Computed values

Crystal	Space group	Functional	Remark	Mixing energy relative to Cd2SSe and Zn2SSe in the P-4m2 structure [meV per atom]
ZnCdSSe	I212121	PBE+D3(BJ)+U	doubtful: it includes the strain energy of another functional's geometry	4.252